First-principles data

With r²SCAN+rVV10, we obtain for ZrNbF6 (space group Fm-3m) (remark: doubtful) a density of states within about 0.4 eV of the Fermi energy of 0.827 states/eV per atom.
Calculations on Mn4Ni3Pd (space group Im-3m) (on the lattice of Mn4Zn3Pd) with AM05 yield a density of states within about 0.4 eV of the Fermi energy of 0.784 states/eV per atom and a largest local magnetic moment (spin contribution) of 3.468 Bohr magnetons.
With PBE+D3(BJ), we obtain for WMo2ReS8 (space group Pmm2) (+1.5% uniaxial strain along [001], other dimensions held) (remark: doubtful: the average over energy may be far from the value at the Fermi level itself, and can even change the other way) a density of states within about 0.4 eV of the Fermi energy of 0.235 states/eV per atom.
With DFT (r2SCAN), we obtain for PtMn3N (space group R-3m) (at p = 4 GPa) a density of states within about 0.4 eV of the Fermi energy of 0.795 states/eV per atom and a largest local magnetic moment (spin contribution) of 2.973 Bohr magnetons.
Calculations on Nb2TiMoO8 (space group Pmmm) with LAK yield a density of states within about 0.4 eV of the Fermi energy of 0.311 states/eV per atom, a DOS spin polarization near E_F of 34.73 % and a largest local magnetic moment (spin contribution) of 1.733 Bohr magnetons.
With revPBE, we obtain for Pb6Ge5Sn (space group P3m1) a density of states within about 0.4 eV of the Fermi energy of 0.500 states/eV per atom.
Calculations on Sn2W2S5Te3 (space group P3m1) (+1% (0001) biaxial strain, out-of-plane dimension fixed) with DFT-LDA yield a density of states within about 0.4 eV of the Fermi energy of 0.241 states/eV per atom.
Calculations on SnSi7C4Ge4 (space group P3m1) with optB88-vdW yield a density of states within about 0.4 eV of the Fermi energy of 0.275 states/eV per atom.
With rSCAN, we obtain for IrTiO4 (space group Pmmm) a density of states within about 0.4 eV of the Fermi energy of 0.246 states/eV per atom.
Calculations on Hf2ZrTiS2Se6 (space group Cm) with rev-vdW-DF2 yield a density of states within about 0.4 eV of the Fermi energy of 0.184 states/eV per atom.
With DFT (PBE), we obtain for Rh3Ir3HfAs4 (space group Amm2) a density of states within about 0.4 eV of the Fermi energy of 0.510 states/eV per atom.
Calculations on MnMg6LiO8 (space group P4/mmm) (+1% (100) biaxial strain) with DFT (PBEsol) yield a density of states within about 0.4 eV of the Fermi energy of 0.045 states/eV per atom, a largest local magnetic moment (spin contribution) of 3.179 Bohr magnetons, an E_strained − E_unstrained of 1.689 meV/atom and a half-trace of the in-plane stress tensor (compression negative) of 2.892 GPa.
With DFT (PBEsol), we obtain for HfNbTi2O8 (space group Pmmm) (at 16 GPa) a density of states within about 0.4 eV of the Fermi energy of 0.363 states/eV per atom.
With r²SCAN+rVV10, we obtain for NbW3S4Te4 (space group Pm) (-2.4% (010) biaxial strain) a density of states within about 0.4 eV of the Fermi energy of 0.307 states/eV per atom.
Calculations on In7Cu2Ag2Au (space group P2) (-2% (001) biaxial strain) with WC yield a density of states within about 0.4 eV of the Fermi energy of 0.348 states/eV per atom.
With DFT-LDA, we obtain for WAlN2 (space group P-6m2) a density of states within about 0.4 eV of the Fermi energy of 0.350 states/eV per atom.
Calculations on Ir3RhO8 (space group Cmmm) with vdW-DF yield a density of states within about 0.4 eV of the Fermi energy of 0.526 states/eV per atom, a modulus of rigidity (Hill average) of 97.30 GPa, a Young's modulus E in the Hill approximation of 257.1 GPa, a Hill-averaged Poisson ratio of 0.321, a polycrystalline P-wave velocity of 6.085 km s⁻¹ and a polycrystalline transverse sound velocity of 3.123 km s⁻¹.
Calculations on Co6ZrGe6 (space group P6/mmm) (+1.6% (11-20) biaxial strain, out-of-plane dimension fixed) with PBE+SOC yield a density of states within about 0.4 eV of the Fermi energy of 0.730 states/eV per atom.
Calculations on W3TaS2Se6 (space group Pm) with DFT (PBEsol) yield a density of states within about 0.4 eV of the Fermi energy of 0.256 states/eV per atom.
Calculations on VMo2WSe8 (space group P-6m2) (+1.5% (0001) biaxial strain, out-of-plane dimension fixed) with DFT (PBE) yield a density of states within about 0.4 eV of the Fermi energy of 0.147 states/eV per atom, a DOS spin polarization near E_F of -27.77 % and a largest local magnetic moment (spin contribution) of 1.173 Bohr magnetons.
Calculations on Cr2Zr4C3N3 (space group P4mm) (spin polarisation off) with DFT-LDA yield a density of states within about 0.4 eV of the Fermi energy of 0.720 states/eV per atom.
With rSCAN, we obtain for Mn8Zr3Si (space group P3m1) (spin polarisation off) a density of states within about 0.4 eV of the Fermi energy of 1.105 states/eV per atom.
Calculations on PdBi (space group P2_1/c) with DFT (PBEsol) yield a density of states within about 0.4 eV of the Fermi energy of 0.447 states/eV per atom and an E − E(Cmc21) of -3.88 meV/atom.
Calculations on chromium(III) nitride (CrN) (space group I4/mmm) with DFT (PBEsol) (remark: doubtful) yield a density of states within about 0.4 eV of the Fermi energy of 0.652 states/eV per atom.